Computed values

Q: What does HSE06 give for cubic Cd₈SSe₇ [F-43m]?
A: The theoretical energy gap including spin-orbit interaction is 1.44 eV.

Q: What does HSE06 give for cubic SSe₇Zn₈ [F-43m]?
A: The theoretical energy gap including spin-orbit interaction is 2.40 eV.